Calculations on SrMgTe<sub>2</sub> (strontium magnesium telluride) (Pnma, No. 62) with r2SCAN+rVV10 yield a heat of formation of -1.46 eV/atom.
With r²SCAN, we obtain for NdTiSbO6 (P-1) a heat of formation of -2.81 eV/atom.
With r2SCAN+rVV10, we obtain for K<sub>2</sub>SnCl<sub>4</sub>·H<sub>2</sub>O (Pnma, No. 62) a heat of formation of -1.63 eV/atom.
With optB88-vdW, we obtain for ZrGeSi2Te6 (R3) a heat of formation of -0.31 eV/atom.